Y2ScCu3 in P4/mmm, no. 123 | GGA-PBEsol | C33 133.6 GPa | C44 40.17 GPa | ν (Hill average) 0.301 | longitudinal sound velocity vl (polycrystalline) 4.706 km s⁻¹ | polycrystalline shear wave velocity 2.509 km s⁻¹ | Debye temperature from elastic wave velocities 313.5 K
Ca2NiAgC in P4/mmm, no. 123 | GGA-PBEsol | C33 280.2 GPa | C44 24.26 GPa | ν (Hill average) 0.267
Mo3Co3Al2 in R32 | GGA-PBEsol | C33 337.0 GPa | C44 68.70 GPa | ν (Hill average) 0.373 | longitudinal sound velocity vl (polycrystalline) 6.015 km s⁻¹ | polycrystalline shear wave velocity 2.703 km s⁻¹ | Debye temperature from elastic wave velocities 385.2 K
KMgSbCl6 in P312, no. 149 | GGA-PBEsol | C33 13.97 GPa | C44 6.75 GPa | ν (Hill average) 0.323 | longitudinal sound velocity vl (polycrystalline) 3.120 km s⁻¹ | polycrystalline shear wave velocity 1.596 km s⁻¹ | Debye temperature from elastic wave velocities 172.5 K
VWTaC3 in P3m1 | GGA-PBEsol | C33 556.0 GPa | C44 249.7 GPa | ν (Hill average) 0.248 | longitudinal sound velocity vl (polycrystalline) 7.092 km s⁻¹ | polycrystalline shear wave velocity 4.107 km s⁻¹ | Debye temperature from elastic wave velocities 629.9 K
SrScPt2Zn in I-4m2, no. 119 | GGA-PBEsol | C33 159.0 GPa | C44 30.41 GPa | ν (Hill average) 0.354 | longitudinal sound velocity vl (polycrystalline) 3.775 km s⁻¹ | polycrystalline shear wave velocity 1.795 km s⁻¹ | Debye temperature from elastic wave velocities 219.0 K
Ba8Ir4Al3Ga in R3m, no. 160 | GGA-PBEsol | C33 17.93 GPa | C44 2.07 GPa | ω_max(Γ) of the simulation cell 311.0 cm-1 | energy relative to the composition-weighted average of Ba2IrAl and Ba2IrGa in their R3m forms -0.524 meV per atom | ν (Hill average) 0.407 | longitudinal sound velocity vl (polycrystalline) 1.974 km s⁻¹
Mg3Y3Ir2Au in P-62m, no. 189 | GGA-PBEsol | C33 121.2 GPa | C44 40.94 GPa | ν (Hill average) 0.344 | longitudinal sound velocity vl (polycrystalline) 4.059 km s⁻¹ | polycrystalline shear wave velocity 1.980 km s⁻¹ | Debye temperature from elastic wave velocities 241.6 K
V4AuC3 in P63/mmc, no. 194 | HSE06 | C33 414.1 GPa | C44 78.33 GPa | ν (Hill average) 0.302
Ru2CoCuAl2 in P4/mmm, no. 123 | GGA-PBEsol | C33 297.1 GPa | C44 154.9 GPa | ν (Hill average) 0.293 | longitudinal sound velocity vl (polycrystalline) 6.475 km s⁻¹ | polycrystalline shear wave velocity 3.504 km s⁻¹ | Debye temperature from elastic wave velocities 503.6 K
Hf2Ta2V3C7 in R-3m | GGA-PBEsol | C33 535.3 GPa | C44 229.9 GPa | ν (Hill average) 0.220
CaPtPdGa2 in P4/nmm, no. 129 | GGA-PBEsol | C33 164.6 GPa | C44 43.24 GPa | ν (Hill average) 0.368 | longitudinal sound velocity vl (polycrystalline) 4.163 km s⁻¹ | polycrystalline shear wave velocity 1.903 km s⁻¹ | Debye temperature from elastic wave velocities 242.3 K
Ru6Pt in P-3m1, no. 164 | HSE06 | C33 621.5 GPa | C44 137.8 GPa | ν (Hill average) 0.293
Ag3AuSe2 in R32, no. 155 | GGA-PBEsol | C33 180.7 GPa | C44 7.15 GPa | ν (Hill average) 0.425 | longitudinal sound velocity vl (polycrystalline) 3.101 km s⁻¹ | polycrystalline shear wave velocity 1.122 km s⁻¹ | Debye temperature from elastic wave velocities 136.8 K
Zr4RhGa in I422, no. 97 | GGA-PBEsol | C33 180.8 GPa | C44 45.53 GPa | ν (Hill average) 0.370 | longitudinal sound velocity vl (polycrystalline) 4.824 km s⁻¹ | polycrystalline shear wave velocity 2.191 km s⁻¹ | Debye temperature from elastic wave velocities 274.1 K
BaAu6Ge in R-3m, no. 166 | GGA-PBEsol | C33 117.9 GPa | C44 5.19 GPa | ν (Hill average) 0.423
BaAu2SnSb in I-4m2, no. 119 | GGA-PBEsol | C33 80.09 GPa | C44 24.63 GPa | ν (Hill average) 0.365 | longitudinal sound velocity vl (polycrystalline) 3.132 km s⁻¹ | polycrystalline shear wave velocity 1.442 km s⁻¹ | Debye temperature from elastic wave velocities 163.2 K
VGeO4 in I41md, no. 109 | r²SCAN | C33 494.4 GPa | C44 155.0 GPa | largest atomic spin magnetic moment 0.875 Bohr magnetons | ν (Hill average) 0.271 | longitudinal sound velocity vl (polycrystalline) 9.056 km s⁻¹ | polycrystalline shear wave velocity 5.075 km s⁻¹
YZr2Ni9 in R-3m, no. 166 | r²SCAN | C33 301.3 GPa | C44 65.83 GPa | ν (Hill average) 0.320 | longitudinal sound velocity vl (polycrystalline) 5.758 km s⁻¹ | polycrystalline shear wave velocity 2.965 km s⁻¹ | Debye temperature from elastic wave velocities 416.4 K
LaYSbBi in R3m, no. 160 | GGA-PBEsol | C33 83.41 GPa | C44 49.33 GPa | ν (Hill average) 0.271
Mg2Sc3Hf in P4/mmm | HSE06 | C33 74.92 GPa | C44 63.99 GPa | longitudinal sound velocity vl (polycrystalline) 5.089 km s⁻¹ | polycrystalline shear wave velocity 3.024 km s⁻¹ | Debye temperature from elastic wave velocities 347.7 K
NiAs-type NiTe | GGA-PBEsol | C33 176.9 GPa | C44 30.86 GPa | ν (Hill average) 0.358 | longitudinal sound velocity vl (polycrystalline) 4.390 km s⁻¹ | polycrystalline shear wave velocity 2.064 km s⁻¹ | Debye temperature from elastic wave velocities 265.5 K
La8Sb5S3 in R-3m, no. 166 | HSE06 | C33 95.05 GPa | C44 53.80 GPa | ν (Hill average) 0.255 | longitudinal sound velocity vl (polycrystalline) 4.336 km s⁻¹ | polycrystalline shear wave velocity 2.487 km s⁻¹ | Debye temperature from elastic wave velocities 261.3 K
Ta3Cu2 in I4/mmm, no. 139 | GGA-PBEsol | C33 304.1 GPa | C44 81.65 GPa | ν (Hill average) 0.337